Calculated properties

a-Si$_3$N$_4$ slab terminated by NH$_2$ (4.3 nm⁻²) and NH (4.3 nm⁻²), RuO4 adsorbed on a full inhibitor layer of hexafluoroacetylacetone (enol) (bound by Hhfac + NH2* → C5HO2F6* + NH3; 1.7 per nm²), slab cell with a surface area of 1.16 nm²; optB88-vdW//r2SCAN+rVV10 (remark: not checked against measurements; one patch of a glass that a learned potential made; the slab has a lower form); molecular adsorption energy (negative if bound) -0.56 eV
amorphous SiO$_2$ with 4.1×10¹⁴ OH/cm², tricarbonyl(2,3-dimethylbutadiene)ruthenium adsorbed on a full inhibitor layer of (dimethylamino)trimethylsilane (bound by SiMe3(NMe2) + H* → SiC3H9* + C2H7N; 2.8 per nm²), slab cell with a surface area of 1.45 nm²; rev-vdW-DF2//r2SCAN+rVV10 (remark: not checked against measurements; one patch of a glass that a learned potential made; the slab has a lower form); molecular adsorption energy (negative if bound) -0.51 eV
amorphous Al$_2$O$_3$ with 7.2×10¹⁴ OH/cm², Mo(C6H6)2 adsorbed on a full inhibitor layer of acetylacetone (enol) (bound by Hacac + OH* → C5H7O2* + H2O; 3.6 per nm²), slab cell with a surface area of 1.11 nm²; optB88-vdW//r2SCAN+rVV10 (remark: not checked against measurements; a structure isn't fully relaxed; one patch of a glass that a learned potential made; the slab has a lower form); molecular adsorption energy (negative if bound) -0.81 eV
clean W(110), methoxo(methyl)bis(methylcyclopentadienyl)hafnium adsorbed on a full inhibitor layer of trimethoxy(propyl)silane (bound by Si(nPr)(OMe)3 → SiC5H13O2* + CH2O* + ½ H2; 2.0 per nm²), slab cell with a surface area of 1.48 nm²; rev-vdW-DF2//r2SCAN+rVV10 (remark: not checked against measurements); molecular adsorption energy (negative if bound) -1.01 eV
clean Ru(0001), tricarbonyl(trimethylenemethane)ruthenium adsorbed on a full inhibitor layer of 3-hexyne (bound by hexyne → C6H9* + ½ H2; 3.2 per nm²), slab cell with a surface area of 1.57 nm²; optB88-vdW//r2SCAN+rVV10 (remark: not checked against measurements); molecular adsorption energy (negative if bound) -0.52 eV